HgMg3S2Te2 (P3m1) was studied in r2SCAN, where its density equals 4.332 g/cm³, its mean distance to the nearest neighbour equals 2.577 Å, its lattice constant a equals 4.315 Å, its lattice constant c equals 14.10 Å and its mean distance from the Mg site to its 4 nearest neighbours equals 2.631 Å.
SrPbHf2S4O2 (Imm2) was studied in LDA (remark: doubtful: it includes the strain energy of another functional's geometry), where its energy of formation equals -2.16 eV/atom.
MoPt3 (P63/mmc) was studied in GAM, where its volume equals 15.6 Å³/atom.
Within r2SCAN, MgRb2SiTe4 (I-42m) is found to have a computed band gap of 1.81 eV.
Within PBEsol, Cu6MoTi2 (P6/mmm) is found to have an energy of formation of -0.05 eV/atom.
Sn2SiC3 (Imm2) was studied in LDA (remark: doubtful), where its mean electron mass equals 0.31 m_e.
TiRh2Ga (I4/mmm) was studied in PBEsol, where its density of states within about 0.2 eV of the Fermi level equals 0.301 states/eV per atom, its mean Fermi velocity equals 5.835 10⁵ m/s, its shear modulus (Hill average) equals 96.82 GPa, its Young's modulus (Hill average) equals 253.4 GPa, its elastic constant C11 equals 313.6 GPa and its elastic constant C12 equals 172.6 GPa.
PtNb3Hf2 (R-3m) was studied in r²SCAN+SOC, where its density of states within about 0.2 eV of the Fermi level equals 0.691 states/eV per atom.
Within LDA, Au8TiZrSc2 (I4/mmm) is found to have a density of states within about 0.4 eV of the Fermi level of 0.475 states/eV per atom, a largest spin moment on one atom of 0.000 μB and a spin polarisation near the Fermi level of 7.04 %.
Within PET-OMat-S (machine-learned potential), La2AsTe (R-3m) is found to have a bulk modulus of 59 GPa.
AlCdPSe (R3m) was studied in LDA, where its hole mass (harmonic mean over directions) equals 0.277 m_e.
Within HSE06, Pt9Ni2Mn (P-3m1) (remark: doubtful) is found to have a volume of 14.7 Å³/atom.
Within HSE06+BSE, NaK2I3 (P-3m1) is found to have a refractive index at 589 nm with excitons of 1.992.
CuPtMg2 (Cmmm) (on the lattice of Mg2PtPd) was studied in PBEsol, where its computed band gap equals 0.00 eV.
Mo3Si4 (I4/mmm) was studied in PBEsol, where its density of states within about 0.2 eV of the Fermi level equals 0.246 states/eV per atom.
Al2AuTi (P4/mmm) was studied in PBEsol, where its volume equals 15.5 Å³/atom.
Within HSE06, V2B3 (Cmcm) (+3% uniaxial strain along [100]) is found to have a computed band gap of 0.00 eV.
ZnSnO2 (P6_3mc) was studied in evGW@r²SCAN, where its computed band gap equals 1.92 eV.
AlPdZr (P6_3/mmc) was studied in EAM (force field), where its volume equals 19.0 Å³/atom.
Within PBEsol, Ru3Al (Fm-3m) is found to have a volume of 13.6 Å³/atom.
Within HISS, CaAg2In (Fm-3m) (on the lattice of YAg2In) (remark: doubtful) is found to have a mean Fermi velocity of 9.642 10⁵ m/s.
Nb2Zr2CN3 (P4mm) was studied in r2SCAN, where its density equals 7.579 g/cm³, its mean distance to the nearest neighbour equals 2.209 Å, its lattice constant a equals 3.191 Å, its lattice constant c equals 9.089 Å and its mean distance from the Zr site to its 6 nearest neighbours equals 2.267 Å.
Within r²SCAN+D3(BJ), ZnCaAsI (R-3m) is found to have a volume of 27.1 Å³/atom.
Within PBEsol, Al8P4As3Sb (P3m1) (-2.25% uniaxial strain along [11-20], other dimensions held) is found to have an energy relative to the unstrained cell of 4.865 meV/atom and a uniaxial stress, positive in tension of -3.147 GPa.
Within HSE06, TlNa2KBrCl3 (Pm) (-3% biaxial strain in the (001) plane) is found to have a longest distance from Br to its first shell of neighbours of 3.235 Å and a strain normal to the (001) plane of 2.600 %.
EuMg6In2 (P4/mmm) was studied in PET-OMat-S (machine-learned potential), where its lowest optical phonon at the zone centre (negative if imaginary) equals 54.66 cm⁻¹.
TaLaBa2O6 (C2/m) (-3% biaxial strain in the (001) plane) was studied in PBEsol (remark: without LO-TO splitting), where its top optical phonon equals 787 cm-1.
Within SG4, CuPdIn (C2/m) is found to have a volume of 15.4 Å³/atom.
YCuGe (P6_3mc) was studied in r2SCAN (remark: doubtful), where its density of states within about 0.2 eV of the Fermi level equals 0.343 states/eV per atom, its shear modulus (Hill average) equals 61.17 GPa, its Young's modulus (Hill average) equals 151.4 GPa, its elastic constant C11 equals 212.3 GPa, its elastic constant C12 equals 58.47 GPa and its elastic constant C13 equals 60.95 GPa.
Ga2BP3 (P3m1) (-2.25% biaxial strain in the (0001) plane, other dimensions held) was studied in HSE06, where its computed band gap equals 1.36 eV.
Within HSE06, HgZnTe2 (P-4m2) (-3% biaxial strain in the (001) plane) is found to have a computed smallest direct gap of 0.887 eV.
Within DD-RSH-CAM, Ga3AlP2As2 (Fmm2) (+3.6% shear strain between [010] and [001]) is found to have a computed smallest direct gap of 1.969 eV.